First-principles data

Calculations on Cs3KAg2F9 (space group P-3m1, no. 164) with r²SCAN yield an electron density of states mass of 8.6 m_e, an effective density of conduction states at 300 K of 6.3e+20 per cm³, a distance to the next conduction band of its spin of 0.01 eV, a hole mass of 5.7 m_e, a hole density of states mass of 7.4 m_e and an effective density of valence states at 300 K of 5e+20 per cm³.

Calculations on C14H12CdN4O2S2 (space group P-1) with r2SCAN+rVV10 yield a formation energy of -0.10 eV per atom.